Calculated properties

compound; space group; case; theory; remark; density of states within about 0.4 eV of the Fermi level [states/eV per atom]
Zr4InN; P2/m; neutral Zr interstitial, 24-atom cell; DFT-r2SCAN; doubtful: the average over energy may be far from the value at the Fermi level itself, and can even change the other way; 0.702
Pd₇SnP₂Te₂; I4/mmm, no. 139; As substituting for Te, substituted fraction x = 1/4; DFT-PBEsol; doubtful: the average over energy may be far from the value at the Fermi level itself, and can even change the other way; 0.369